Simulation summary

MoCo2 (space group #227) by MACE-MPA-0 (machine-learned potential) -> lowest optical phonon frequency at Γ (imaginary shown as negative) 21.74 cm⁻¹